First-principles data

Within r2SCAN+U, Sr3Mn2AlO9 in P-3m1 is found to have a maximum ρλ over the transport axes of 250 ×10⁻¹⁶ Ω m².
AlW2MoO8 in P2/c was studied in r2SCAN+U, where its m* of holes at 17° from the normal to (001) equals 6.3 m0, its valence-band hole effective mass at an angle of 17° to a equals 13 m0 and its hole eff. mass (b direction) equals 22 m0.
Within r2SCAN meta-GGA, HfCu6Al in Pmm2 is found to have a N(EF) with SOC of 0.37 per eV per atom and a cohesion energy calculated with SO coupling of 4.24 eV/atom.
RbWCl6 in C2/c was studied in r2SCAN+U+rVV10, where its average atomic basin volume of rubidium from Bader analysis equals 27.4 Å3, its average atomic basin volume of tungsten from Bader analysis equals 11.6 Å3 and its average atomic basin volume of chlorine from Bader analysis equals 28.6 Å3.
CaCrO(AsO4) in P212121 was studied in r2SCAN+U, where its conduction-band effective mass equals 3.50 m0.
Within r2SCAN+rVV10, C24H16N2 in Cm is found to have a minimum C–H interatomic distance of 1.08 Å, a minimum C–N interatomic distance of 1.33 Å and a distance between nearest carbon atoms of 1.37 Å.
ScAm2NbO7 in Imma was studied in r2SCAN meta-GGA, where its conduction-band effective mass equals 13.00 m0.
Within r2SCAN+rVV10, BaH2Br4 in Fdd2 is found to have a density-of-states mass of conduction electrons of 1.8 m0, an effective density of states in the conduction band at 300 K of 6.1e+19 per cm³, an E_CB2 − E_CB1 of 0.19 eV, an effective mass (holes) of 2.0 m0, a hole DOS effective mass of 2.8 m0 and a 300 K effective density of valence-band states NV of 1.2e+20 per cm³.
Within r2SCAN meta-GGA, Li4PbTiO6 in C2 is found to have an energy above the convex hull of 49 meV/atom, an atomisation energy per atom of 4.75 eV/atom, a calculated density of 5.29 g/cc and a formation energy per atom including spin-orbit coupling of -2.158 eV/atom.
Within r2SCAN+U, LiCr2TiO6 in P1 is found to have a μ_0M_s of 0.60 T.
SrLaPt10 in Pmmm was studied in r2SCAN meta-GGA, where its Sr 4d projected DOS at the Fermi level (states/eV per Sr atom) equals 0.11, its La 5d projected DOS at the Fermi level (states/eV per La atom) equals 0.17, its La 4f projected DOS at the Fermi level (states/eV per La atom) equals 0.050 and its Pt 5d projected DOS at the Fermi level (states/eV per Pt atom) equals 0.64.
NdMg12 in I4/mmm was studied in r2SCAN meta-GGA, where its C11 equals 94.1 GPa, its C12 equals 8.7 GPa, its C13 equals 21.6 GPa, its C33 equals 75.1 GPa, its C44 equals 32.1 GPa and its C66 equals 25.6 GPa.